First-principles data

niobium diselenide (P63/mmc), iridium incorporated on the niobium sublattice (site 2 of 2), 1 out of 12
functional: GFN1-xTB (tight binding)
remark: doubtful: it relaxed to a cell whose proportions differ from the given one's by over 8%
density of states within about 0.4 eV of the Fermi level: 0.896 states/eV per atom

Ba3Pt3Ga (P-1), La substituting for Ba (next to 2 Ga and 6 Pt), 1 in 12
functional: PBEsol
density of states within about 0.4 eV of the Fermi level: 0.472 states/eV per atom

Al4Cu2Ir2Ru (C2), gold incorporated on the ruthenium sublattice, 1 out of 4
functional: HSE12
density of states within about 0.4 eV of the Fermi level: 0.339 states/eV per atom

Ge2C (I41/amd), neutral oxygen interstitial defect, 30-atom supercell
functional: LDA
density of states within about 0.4 eV of the Fermi level: 0.132 states/eV per atom

Al2Ni3PdHf2 (P3m1)
functional: LDA
density of states within about 0.4 eV of the Fermi level: 0.569 states/eV per atom

SnTaS3Se (P3m1)
functional: r²SCAN+rVV10
density of states within about 0.4 eV of the Fermi level: 0.285 states/eV per atom

TaCo2Al5 (I4/mmm), neutral Co vacancy, 40-atom cell
functional: HSE06
density of states within about 0.4 eV of the Fermi level: 0.163 states/eV per atom

Mo2AlN (P63/mmc)
functional: LDA
density of states within about 0.4 eV of the Fermi level: 0.698 states/eV per atom

LiBa2RuO6 (Fm-3m), Ni substituting for Li, 1 in 4
functional: PBEsol
density of states within about 0.4 eV of the Fermi level: 0.516 states/eV per atom
spin polarisation near the Fermi level: 15.85 %
net spin moment of the cell: 4.404 μB
largest spin moment on one atom: 1.651 μB

Ca3Ru4Ga4 (I-43m), neutral Ca vacancy, 33-atom cell
functional: HSE06
density of states within about 0.4 eV of the Fermi level: 0.497 states/eV per atom

La2Ir2RhHg (C2/m)
functional: OFR2
density of states within about 0.4 eV of the Fermi level: 0.701 states/eV per atom

W5VN6 (P-6m2)
functional: HSE06
density of states within about 0.4 eV of the Fermi level: 0.412 states/eV per atom

PtRh2Ru7 (P-6m2), silver incorporated on the ruthenium sublattice (site 3 of 4), 4.76% Ag-doped
functional: MGGAC
density of states within about 0.4 eV of the Fermi level: 1.026 states/eV per atom

ZnAu9Mg2 (P4/mmm), mercury incorporated on the gold sublattice (site 1 of 4), 1 out of 18
functional: vdW-DF3-opt2
remark: doubtful
density of states within about 0.4 eV of the Fermi level: 0.287 states/eV per atom

TaZr2Hf2S10 (P-3m1)
functional: HSEsol
density of states within about 0.4 eV of the Fermi level: 0.176 states/eV per atom

IrIn5 (I4/mcm), neutral Ir vacancy, 24-atom cell
functional: TM
density of states within about 0.4 eV of the Fermi level: 0.390 states/eV per atom